First-principles data

A Si atom (bonded to 1 O at 1.69 Å and 3 Si at 2.36 to 2.42 Å; 2.8 Å from the defect's centre; 2.6 Å into the Si from the interface) at a regular Si-Si bond with added Cl (charge -1; 1.1 Å into the Si from the interface) in a stack of Si(001)–SiO$_2$ interface model 2 was studied in HSE06 ΔSCF (remark: atoms' shifts narrowly missed their lab check; one small model of the interface; the passivant doesn't stay bonded at the defect; the frozen core made Si's shifts 12% too large in test molecules), where its Si 2p BE shift (zero at the mean line inside defect-free Si) equals 0.64 eV.